Simulation summary

Q: What does r2SCAN give for La2Pt4Zn3Ge (P-4m2)?
A: The interband contribution to ε2 at 3 eV is 11 and the interband contribution to ε2 at 5 eV is 6.7.

Q: What does r²SCAN+rVV10 give for Y8Si3Te3Se (R-3m)?
A: The interband contribution to ε2 at 0.5 eV is 38, the interband contribution to ε2 at 0.75 eV is 13, the interband contribution to ε2 at 1 eV is 11, the interband contribution to ε2 at 1.25 eV is 9.4, the interband contribution to ε2 at 1.5 eV is 11 and the interband contribution to ε2 at 2 eV is 12.